Simulation summary

| formula | symmetry | system | method | result |
|---|---|---|---|---|
| orthorhombic O₃PrRh | #62 | - | r2SCAN | vibrational Helmholtz free energy at 50 K 61 meV per atom; vibrational Helmholtz free energy at 100 K 59 meV per atom; vibrational Helmholtz free energy at 200 K 50 meV per atom; vibrational Helmholtz free energy at 298 K 32 meV per atom; vibrational Helmholtz free energy at 600 K -59 meV per atom; vibrational Helmholtz free energy at 1000 K -235 meV per atom |
| orthorhombic Be₂S₃Zn | #43 | positive charge carriers (holes) | r²SCAN+SOC | thermoelectric power (TEP) at 900 K with doping of 1e+18 per cubic centimetre 736 μV/K; thermoelectric power (TEP) at 900 K with doping of 1e+19 per cubic centimetre 538 μV/K; thermoelectric power (TEP) at 900 K with doping of 1e+20 per cubic centimetre 342 μV/K; thermoelectric power (TEP) at 900 K with doping of 1e+21 per cubic centimetre 159 μV/K |